Computed values

Ca4Cu2PbBi (space group R-3m) / PET-OMAD-S (machine-learned potential) / elastic constant C$_{44}$ 21.40 GPa
TiZrN$_2$ (space group P4/mmm) / PET-MAD-S 1.6 (machine-learned potential) / elastic constant C$_{44}$ 109.6 GPa / Poisson's ratio (Voigt–Reuss–Hill average) 0.252 / v$_L$ (polycrystal) 8.265 km/s / transverse wave speed c$_T$ in a polycrystalline solid 4.759 km/s / θ$_D$ from the mean sound velocity 707.6 K
GaCe$_2$Sb$_4$As (space group I4mm) / PET-OMat-S (machine-learned potential) / elastic constant C$_{44}$ 19.49 GPa / Poisson's ratio (Voigt–Reuss–Hill average) 0.344 / v$_L$ (polycrystal) 3.434 km/s / transverse wave speed c$_T$ in a polycrystalline solid 1.676 km/s / θ$_D$ from the mean sound velocity 191.6 K
Sn$_3$SiO$_8$ (space group R$\bar{3}$) / MACE-MPA-0 (machine-learned potential) / elastic constant C$_{44}$ 96.75 GPa / Poisson's ratio (Voigt–Reuss–Hill average) 0.291 / v$_L$ (polycrystal) 7.500 km/s / transverse wave speed c$_T$ in a polycrystalline solid 4.075 km/s / θ$_D$ from the mean sound velocity 620.8 K